Q: What does r²SCAN+rVV10//PBE0-D3(BJ) give for the gas-phase reaction RhCl(PF3)2 → RhCl(PF3) + PF3 (remark: not checked against measurements; spin-orbit coupling is treated only roughly; a ground state's spin is unsure)?
A: The enthalpy of reaction at 298 K is 229.9 kJ mol⁻¹.

Q: What does ωB97M-V//ωB97X-D3(BJ) give for the gas-phase reaction HfCl4 + SiH3OH → Hf(OSiH3)Cl3 + HCl (second reactant: a molecular model of a lone silanol, in its smallest model; surface modeled: silica) (remark: not checked against measurements)?
A: The ΔH_rxn at 298 K is -16.1 kJ mol⁻¹, the Gibbs free energy change for the reaction at 100 °C and 1 bar is -16.6 kJ mol⁻¹, the Gibbs free energy change for the reaction at 200 °C and 1 bar is -15.9 kJ mol⁻¹, the Gibbs free energy change for the reaction at 300 °C and 1 bar is -15.1 kJ mol⁻¹ and the Gibbs free energy change for the reaction at 400 °C and 1 bar is -14.4 kJ mol⁻¹.

Q: What does ωB97M(2)//PBE0-D3(BJ) give for the gas-phase reaction Ag(NMe2) → AgH + MeN=CH2 (remark: not checked against measurements)?
A: The enthalpy of reaction at 298 K is 36.2 kJ mol⁻¹.

Q: What does CCSD(T)//PBE0-D3(BJ) give for the gas-phase reaction Rh2Cl2(CO)4 → Rh2Cl2(CO)3 + CO (remark: not checked against measurements)?
A: The enthalpy of reaction at 298 K is 210.9 kJ mol⁻¹.

Q: What does ωB97M(2)//PBE0-D3(BJ) give for the gas-phase reaction Si3H8 → Si(SiH3)2 + H2?
A: The enthalpy of reaction at 298 K is 229.4 kJ mol⁻¹.

Q: What does r²SCAN+rVV10//PBE0-D3(BJ) give for the gas-phase reaction AlH2F → AlH2 + F (remark: not checked against measurements)?
A: The enthalpy of reaction at 298 K is 652.8 kJ mol⁻¹.

Task: estimate the r²SCAN-D4//PBE0-D3(BJ) result for the gas-phase reaction Fe(acac)3 + NH3 → Fe(NH2)(acac)2 + Hacac (acac: acetylacetonato) (remark: not checked against measurements; a ground state's spin is unsure).
Answer: enthalpy of reaction at 298 K 93.6 kJ mol⁻¹

Task: estimate the PBE0-D3(BJ) result for the gas-phase reaction Ti(NMe2)3(OMe) → TiH(NMe2)3 + HCHO (remark: not checked against measurements).
Answer: enthalpy of reaction at 298 K 253.8 kJ mol⁻¹ and ΔS of reaction at T = 298 K and p = 1 bar 130 J/(mol K)

Q: What does r²SCAN+rVV10//PBE0-D3(BJ) give for the gas-phase reaction AlBrCl2 → AlCl2 + Br (remark: not checked against measurements)?
A: The enthalpy of reaction at 298 K is 406.7 kJ mol⁻¹.

Q: What does ωB97M-V//PBE0-D3(BJ) give for the gas-phase reaction Al(C2H5)2F → AlH(C2H5)F + C2H4 (remark: this method missed its lab check)?
A: The enthalpy of reaction at 298 K is 123.4 kJ mol⁻¹.

Task: estimate the ωB97M-V//ωB97X-D3(BJ) result for the reaction of TaBr₅ with Si₂H₆ to form Ta(SiH₃)Br₄ and SiH₃Br in the gas phase (remark: not checked against measurements).
Answer: ΔH_rxn at 298 K 19.3 kJ mol⁻¹, Gibbs free energy change for the reaction at 100 °C and 1 bar 15.1 kJ mol⁻¹, Gibbs free energy change for the reaction at 200 °C and 1 bar 14.4 kJ mol⁻¹, Gibbs free energy change for the reaction at 300 °C and 1 bar 13.7 kJ mol⁻¹ and Gibbs free energy change for the reaction at 400 °C and 1 bar 13.1 kJ mol⁻¹

Q: What does PBE0-D3(BJ) give for the gas-phase reaction InH2(SiH3) → InH + SiH4 (remark: not checked against measurements)?
A: The enthalpy of reaction at 298 K is 34.2 kJ mol⁻¹ and the ΔS of reaction at T = 298 K and p = 1 bar is 84 J/(mol K).

Q: What does PBE0-D3(BJ)//ωB97X-D3(BJ) give for the abstraction reaction TaBr₅ + SiCl₃ → TaBr₄ + SiBrCl₃ in the gas phase (remark: the same calculation in ωB97M-V missed its lab check on transition metals' reaction enthalpies; strong spin-orbit coupling is left out)?
A: The ΔH_rxn at 298 K is -103.5 kJ mol⁻¹.

Task: estimate the rev-vdW-DF2//PBE0-D3(BJ) result for the gas-phase reaction WOCl2 → WOCl + Cl (remark: a ground state's spin is unsure).
Answer: enthalpy of reaction at 298 K 459.6 kJ mol⁻¹

Q: What does ωB97M-V//ωB97X-D3(BJ) give for the gas-phase abstraction Rh(EtCp)(chd) + H → Rh(cyclo[C(CH2CH2)CHCHCHCH])(chd) + H2 (chd: 1,3-cyclohexadiene) (remark: this method missed its lab check on transition metals' reaction enthalpies)?
A: The ΔH_rxn at 298 K is -9.3 kJ mol⁻¹, the Gibbs free energy change for the reaction at 100 °C and 1 bar is -18.4 kJ mol⁻¹, the Gibbs free energy change for the reaction at 200 °C and 1 bar is -21.2 kJ mol⁻¹, the Gibbs free energy change for the reaction at 300 °C and 1 bar is -24.2 kJ mol⁻¹ and the Gibbs free energy change for the reaction at 400 °C and 1 bar is -27.4 kJ mol⁻¹.

Q: What does ωB97M-V//PBE0-D3(BJ) give for the gas-phase reaction AlF2I → AlFI + F (remark: not checked against measurements)?
A: The enthalpy of reaction at 298 K is 635.2 kJ mol⁻¹.

Task: estimate the ωB97M(2)//PBE0-D3(BJ) result for the gas-phase reaction Ni(Me-amd)2 → Ni(Me-amd)(CH3) + CH3NCNCH3 (Me-amd: N,N'-dimethylacetamidinate) (remark: not checked against measurements; far from the other functionals; a ground state's spin is unsure).
Answer: enthalpy of reaction at 298 K 296.6 kJ mol⁻¹

Q: What does PBE0-D3(BJ)//ωB97X-D3(BJ) give for the gas-phase reaction WCl5 + Si(NH2)4 → W(NH2)Cl4 + SiCl(NH2)3 (second reactant: a molecular model of an amino group; surface modeled: silicon nitride) (remark: not checked against measurements; strong spin-orbit coupling is left out)?
A: The ΔH_rxn at 298 K is -66.2 kJ mol⁻¹.

Task: estimate the PBE0-D3(BJ) result for the gas-phase reaction AlCl2(OiPr) → AlCl2(OH) + propene (remark: not checked against measurements).
Answer: enthalpy of reaction at 298 K 67.9 kJ mol⁻¹ and ΔS of reaction at T = 298 K and p = 1 bar 181 J/(mol K)

Q: What does RPBE//PBE0-D3(BJ) give for the gas-phase reaction CH2CHNCH2 → CH2CH + CH2N (remark: not checked against measurements)?
A: The enthalpy of reaction at 298 K is 333.7 kJ mol⁻¹.

Task: estimate the PBE0-D3(BJ)//ωB97X-D3(BJ) result for the gas-phase protolysis NiCl2 + CH3OH → Ni(CH3O)Cl + HCl (remark: the same calculation in ωB97M-V missed its lab check on transition metals' reaction enthalpies).
Answer: ΔH_rxn at 298 K 53.9 kJ mol⁻¹

Task: estimate the PW6B95-D3(BJ)//ωB97X-D3(BJ) result for the bimolecular gas-phase O-transfer step from RhCl₃ + N₂O to RhOCl₃ + N₂ (remark: the same calculation in ωB97M-V missed its lab check on transition metals' reaction enthalpies; a ground state's spin is unsure).
Answer: ΔH_rxn at 298 K -88.1 kJ mol⁻¹

Task: estimate the rev-vdW-DF2//PBE0-D3(BJ) result for the gas-phase reaction CH3NC(CH3)NCH2 → CH3NCCH2 + CH2NH (remark: not checked against measurements).
Answer: enthalpy of reaction at 298 K 122.0 kJ mol⁻¹

Q: What does ωB97M-V//PBE0-D3(BJ) in PySCF give for the gas-phase reaction P(vinyl)3 → PH(vinyl)2 + C2H2 (remark: not checked against measurements)?
A: The enthalpy of reaction at 298 K is 166.0 kJ mol⁻¹.

Q: What does r²SCAN-D4//PBE0-D3(BJ) give for the gas-phase reaction Mo(OiPr)6 → MoH(OiPr)5 + Me2CO (remark: not checked against measurements)?
A: The enthalpy of reaction at 298 K is 142.1 kJ mol⁻¹.

Task: estimate the r²SCAN-D4//PBE0-D3(BJ) result for the gas-phase reaction Sn(iBu)Cl3 → SnHCl3 + Me2C=CH2 (remark: not checked against measurements).
Answer: enthalpy of reaction at 298 K 117.9 kJ mol⁻¹

Task: estimate the rev-vdW-DF2//PBE0-D3(BJ) result for the gas-phase reaction CF2CCHC(CF2)OH → CF2CCCCF2 + H2O (remark: not checked against measurements).
Answer: enthalpy of reaction at 298 K 106.2 kJ mol⁻¹

Task: estimate the ωB97M-V//ωB97X-D3(BJ) result for the vapor-phase ligand metathesis of MoO₂Br₂ with AlI₃ giving MoO₂BrI and AlBrI₂ (remark: not checked against measurements).
Answer: ΔH_rxn at 298 K -5.0 kJ mol⁻¹, Gibbs free energy change for the reaction at 100 °C and 1 bar -10.8 kJ mol⁻¹, Gibbs free energy change for the reaction at 200 °C and 1 bar -12.4 kJ mol⁻¹, Gibbs free energy change for the reaction at 300 °C and 1 bar -14.0 kJ mol⁻¹ and Gibbs free energy change for the reaction at 400 °C and 1 bar -15.6 kJ mol⁻¹

Task: estimate the PBE0-D3(BJ)//ωB97X-D3(BJ) result for the vapor-phase ligand metathesis of Rh(CH₂CHCH₂)₃ with BH₃ giving RhH(CH₂CHCH₂)₂ and BH₂CH₂CHCH₂ (remark: not checked against measurements).
Answer: ΔH_rxn at 298 K -4.1 kJ mol⁻¹

Task: estimate the PBE0-D3(BJ)//ωB97X-D3(BJ) result for the gas-phase protolysis Ni(CH2CHCH2)Cp + N2H4 → Ni(NH2NH)Cp + CH3CHCH2 (remark: the same calculation in ωB97M-V missed its lab check on transition metals' reaction enthalpies).
Answer: ΔH_rxn at 298 K 27.5 kJ mol⁻¹

Task: estimate the PW6B95-D3(BJ)//ωB97X-D3(BJ) result for the gas-phase abstraction ReCl5 + SiH3 → ReCl4 + SiH3Cl (remark: the same calculation in ωB97M-V missed its lab check on transition metals' reaction enthalpies; strong spin-orbit coupling is left out).
Answer: ΔH_rxn at 298 K -188.4 kJ mol⁻¹

Task: estimate the ωB97M-V//ωB97X-D3(BJ) result for the gas-phase protolysis MoCp(CO)2(NO) + HCl → MoCl(CO)2(NO) + CpH (remark: this method missed its lab check on transition metals' reaction enthalpies).
Answer: ΔH_rxn at 298 K 104.3 kJ mol⁻¹, Gibbs free energy change for the reaction at 100 °C and 1 bar 90.0 kJ mol⁻¹, Gibbs free energy change for the reaction at 200 °C and 1 bar 86.2 kJ mol⁻¹, Gibbs free energy change for the reaction at 300 °C and 1 bar 82.6 kJ mol⁻¹ and Gibbs free energy change for the reaction at 400 °C and 1 bar 79.1 kJ mol⁻¹